Calculated properties

When U2N2Se (P-3m1) is calculated with PBE, the density is 11.06 g/cm³, the energy above competing phases is -115 meV/atom, the cohesive energy is 6.61 eV/atom and the states at Fermi level is 1.74 per eV per atom.